crystal; system; theory; remark; shortest Zn–O bond length [Å]; maximum bond distance r_max(Zn–O) [Å]; Zn–F(ads) bond length [Å]
wurtzite ZnO(10-10) bearing 11.9 F per nm² after fluorination; "surface Zn atom (bonded to 3 O, and to F of the adsorbate; 2.6 Å below the adsorbate-free surface's top heavy atom) beside reacted HF (split into F (on Zn) and H (on O)), θ = 0.75 nm⁻²"; r2SCAN+rVV10; "the surface is metastable, as it has a lower form; other products may be lower"; 1.88; 2.00; 2.07